Calculated properties

With r2SCAN+rVV10, we obtain for C18H15NO4 [P-1] a mean Bader charge (C) of 0.27 e, a mean Bader charge (H) of 0.09 e, a mean Bader charge (O) of -1.20 e and a mean Bader charge (N) of -1.33 e.

With r²SCAN, we obtain for Ca2PdPt3As4 [P-4m2] a states at Fermi level with spin-orbit coupling of 0.51 per eV per atom.

Calculations on Pu4PCl5 [C2/m] with r2SCAN+rVV10 yield a calculated least direct gap of 0.14 eV and a calculated band gap with spin-orbit coupling of 0.12 eV.

Calculations on Zn3Sm [Pnma] with r²SCAN yield a mean Bader charge (Sm) of 1.42 e and a mean Bader charge (Zn) of -0.47 e.

With r2SCAN+rVV10, we obtain for Zn2Ca3Sb4 [C2/m] a colour CIELAB (L*) of 72, a colour CIELAB (a*) of -1, a colour CIELAB (b*) of -4 and a colour CIELAB (C*) of 4.

Calculations on ZrIn2F6 [P-3m1] with r²SCAN yield a mean electron effective mass of 0.69 m_e.

Calculations on WNiP2 [P63/mmc] with r²SCAN yield an interband ε2 (0.5 eV) of 29, an interband ε2 (0.75 eV) of 33, an interband ε2 (1 eV) of 25, an interband ε2 (1.25 eV) of 20, an interband ε2 (1.5 eV) of 17 and an interband ε2 (2 eV) of 17.

With r²SCAN, we obtain for Sc6As2PTe3 [C2/m] a states at the Fermi level of 0.42 per eV per atom.